Mn (Im-3m): theory against experiment

Density. Measurements give 6.28 g/cm³ (δ) and 6.3 g/cm³ (δ (bcc), high-temperature phase, listed under 20 C). Calculations give 6.11 g/cm³ with r2SCAN and 6.19 g/cm³ with r²SCAN+rVV10.